* Sc$_3$Co$_2$Al$_4$ (P$\bar{6}$), substitutional Ga impurity at the Al site ($\mathrm{Ga_{Al}}$) (8-fold site), 1 in 12: r2SCAN+rVV10 electronic density of states near the Fermi level (within about 0.4 eV) 0.479 states/eV per atom, spin polarisation near the Fermi level -6.31 %, net spin magnetization integrated over the cell 1.587 Bohr magnetons, maximum site-projected spin moment 0.752 Bohr magnetons
* Cu4Ge2S2Te3Se (P1): LDA electronic density of states near the Fermi level (within about 0.4 eV) 0.336 states/eV per atom
* K2NbRuO6 (Fm-3m): AM05 electronic density of states near the Fermi level (within about 0.4 eV) 0.491 states/eV per atom
* IrRh$_2$Al$_8$ (P1), neutral missing Al atom ($\mathrm{v_{Al}}$) (site 6 of 8), 33-atom cell: PBEsol electronic density of states near the Fermi level (within about 0.4 eV) 0.354 states/eV per atom